Calculated properties

rSCAN predicts that Al2Ge8H26N4 in P-1, no. 2 has an electron band mass of 0.57 mₑ.

DFT-PBEsol predicts that CaMgO4 in P-1, no. 2 (P-1 ordering, 58% unlike pairs) (remark: doubtful) has an electron band mass of 2.09 mₑ.

r2SCAN+D3(BJ) gives AsCaS3 in R-3, no. 148 an electron band mass of 0.78 mₑ.

HSE06+D3(BJ) gives C2F6Hg2O6S2 in P-1, no. 2 (remark: doubtful) an electron band mass of 6.43 mₑ.

DFT-PBEsol predicts that Cd2GeS4 in I-42m, no. 121 has an electron band mass of 0.22 mₑ.

rev-vdW-DF2 gives As2F12Pd in P-1, no. 2 (remark: doubtful) an electron band mass of 3.80 mₑ.

DFT (r2SCAN) predicts that AlIn2O6Sc in C2/m, no. 12 has an electron band mass of 0.33 mₑ.

hybrid DFT (HSE06) predicts that zinc-blende BeS has an electron band mass of 0.35 mₑ.

rVV10 gives C14H24Si2 in C2/m (at 1.5 GPa) (remark: doubtful) an electron band mass of 1.87 mₑ.

OFR2 predicts that Cu4S4Zr in I-42m, no. 121 (remark: doubtful) has an electron band mass of 0.55 mₑ.

DFT-PBEsol gives InO4V in I4_1/a, no. 88 (+1.5% shear, axes [100] and [001]) an electron band mass of 1.11 mₑ.

rVV10 gives CCl3F3Si in C2/m, no. 12 (under uniaxial strain of +1.6% in the [100] direction) an electron band mass of 1.96 mₑ.

DFT (r2SCAN) predicts that C4H10Se in P1 (+0.5% biaxial strain in the (010) plane) (remark: doubtful) has an electron band mass of 1.08 mₑ.

GLLB-SC predicts that STe2Zn3 in P3m1, no. 156 (+1% [1-100] uniaxial strain, lateral dimensions fixed) has an electron band mass of 0.15 mₑ.

revTPSS gives CdKO2Rb in I4mm, no. 107 (biaxial ε_∥ = +3%, (001) plane) an electron band mass of 0.68 mₑ.

hybrid DFT (HSE06) gives Cd3HgSe4 in Pmm2, no. 25 an electron band mass of 0.09 mₑ.

DFT (r2SCAN) predicts that AgC2N3 in Pnma, no. 62 (biaxial ε_∥ = +1.5%, (001) plane) has an electron band mass of 0.71 mₑ.

DFT-PBEsol predicts that Cd6Mg2S7Se in P3m1, no. 156 has an electron band mass of 0.14 mₑ.

DFT (r2SCAN) gives H6Rb2Si in Fm-3m, no. 225 an electron band mass of 0.45 mₑ.

DFT (r2SCAN) predicts that Na5CuO2Te in P4/mmm (remark: doubtful: the cell may not be fully relaxed) has an electron band mass of 0.63 mₑ.

SCAN+rVV10 predicts that ClGaS in Amm2, no. 38 has an electron band mass of 0.31 mₑ.

revTPSS gives Mg2O5Zn3 in Imm2, no. 44 an electron band mass of 0.23 mₑ.

r2SCAN+D3(BJ) predicts that C4H5N3O5 in P-1, no. 2 (biaxial ε_∥ = -1.2%, (001) plane) (remark: doubtful) has an electron band mass of 4.59 mₑ.

LAK predicts that Pb2SeTe in Cm, no. 8 (remark: doubtful) has an electron band mass of 0.25 mₑ.